formula  symmetry  system  functional  E_vac − E_VBM [eV]
La2GeI2  R-3m  two-dimensional structure, 1L  rVV10  5.0
(0 0 1)-oriented Mg2GeSi2O8 surface  C2/m  22.9 Å thick  PBEsol  6.7
ZrTiO4  C2/m  (001) surface, 7.2 Å film  PBEsol  6.2
(0 1 0)-oriented MgCd3S3Se surface  Cm  6.2 Å thick  PBEsol  5.9